Computed values

TASK run on interstitial oxygen close to the interface of o-Hf0.5Zr0.5O2(100) with amorphous SiO2, within amorphous SiO2, 1.0 Å off interface 2, attached to 1 O in charge state q = +2, to 1 Hf and 1 Si in charge state q = -2 (remark: one site in one model; a metastable level in HSE06; includes a wider rearrangement of the stack; the defect moves or rebonds away from this site; its depth differs with its charge; the same calculation in HSE06 missed its lab check) finished: transition level above valence band of orthorhombic Hf0.5Zr0.5O2 (+2/+1) = 2.82 eV, transition level above valence band of orthorhombic Hf0.5Zr0.5O2 (0/-1) = 2.68 eV, transition level above valence band of orthorhombic Hf0.5Zr0.5O2 (-1/-2) = 0.72 eV
HSE run on V_O–2F complex near the o-Hf0.5Zr0.5O2(100)/a-Al2O3 interface, d_int = 0.0 Å (in a-Al2O3, from interface #1) (remark: one site in one model; the glass itself may hold the carrier; this method missed its lab check) finished: transition level above valence band of orthorhombic Hf0.5Zr0.5O2 (0/-2) = 5.37 eV